First-principles data

Formula & Symmetry & Theory & Result \\
\hline
TiIrRhCu & Pmmm & GGA-PBEsol & lowest optical phonon at the zone centre (negative if imaginary) 141.3 cm⁻¹; electron-phonon coupling constant λ 0.410; electrons' mean free path at 300 K 4.351 nm \\
K$_{2}$AuBr$_{3}$Cl & Amm2 & r²SCAN & density 3.958 g/cm³; mean distance to the nearest neighbour 2.730 Å; lattice constant a 4.215 Å; lattice constant b 10.24 Å; lattice constant c 10.70 Å; mean distance from Br to its nearest neighbour 2.569 Å \\
Zr$_{4}$CuAg & P4/mmm & r²SCAN & resistivity times mean free path, ρλ (along c) 30.62 10⁻¹⁶ Ω m² \\
ordered BaIn$_{0.5}$Al$_{1.5}$ & Cm & HSE & theoretical band gap 0.00 eV \\